Au3 K1 Sn3(120) surface in Pmmn; DFT-r2SCAN; workfunction: 3.9 eV
Ac1 Mg2 Pd1 Si1(001) surface in I4/mmm; DFT-r2SCAN; workfunction: 2.5 eV
Ir2Si in Pnma, (111) surface; DFT-r2SCAN; workfunction: 5.1 eV
CsCl-type nickel beryllide(210) surface, NSP calculation; DFT-r2SCAN; workfunction: 4.7 eV
Ru1 Si3 Th1(110) surface in I4mm; r²SCAN+rVV10; workfunction: 4.2 eV
lithium peroxide (LiO) in Fm-3m, (210) face; DFT-PBE; workfunction: 5.7 eV
Hf1 Re2(0001) surface in P6₃/mmc; DFT-PBE; workfunction: 3.3 eV
Ga3 Hf3 Nb2(11-21) surface in P6₃/mcm; DFT-r2SCAN; workfunction: 4.2 eV
IrPtSi in Pnma, (111) surface; DFT-r2SCAN; workfunction: 5.0 eV
Au1 Mg3(0001) surface in P6₃/mmc; DFT-r2SCAN; workfunction: 3.2 eV
Al6 As8 Be1 Zn1(110) surface in F-43m; DFT-r2SCAN; workfunction: 5.4 eV
Li1 Te2 Zr1(01-12) surface in P-3m1; r²SCAN+rVV10; workfunction: 3.9 eV
Cs1 Cu4 Se3(102) surface in P4/mmm; DFT-PBE; workfunction: 4.1 eV
Mo5 N6(11-20) surface in P6₃/mcm; DFT-r2SCAN; workfunction: 4.9 eV
Ba2Pt2Zn in Immm, (001) surface; DFT-PBE; workfunction: 2.0 eV
Cu2GaAl2 in P-3m1, (01-11) surface; DFT-r2SCAN; workfunction: 4.2 eV
3R-calcium disilicide(10-11) surface in R-3m; DFT-r2SCAN; workfunction: 4.1 eV
Hf2 S6 Sc1(0001) surface in R-3m; DFT-r2SCAN; workfunction: 6.5 eV
Ac1 Al1 Si1(11-22) surface in P-6m2; DFT-r2SCAN; workfunction: 3.4 eV
Pt3 S4 Th1(310) surface in Pm-3n; r²SCAN+rVV10; workfunction: 4.8 eV
K2 O10 Sr2 Ta3(001) surface in I4/mmm; DFT-r2SCAN; workfunction: 1.7 eV
ordered Sr₀.₅Ca₀.₅Pd(110) surface in Fm-3m; DFT-r2SCAN; workfunction: 2.8 eV
Be2 Hf1(10-11) surface in P6/mmm; DFT-r2SCAN; workfunction: 3.9 eV
Pt5 Si1(103) surface in I4/mcm; DFT-r2SCAN; workfunction: 5.5 eV